First-principles data

Q: What does DFT-HSE06 give for Re on Si's site in diamond cubic Si (Fd-3m) (charge 0, spin 1/2, about D2d symmetry) (remark: a mean over unlike nuclei or directions)?
A: The integrated spin density summed over all Re sites is 0.86 electrons and the integrated spin density summed over all Si sites is 0.14 electrons.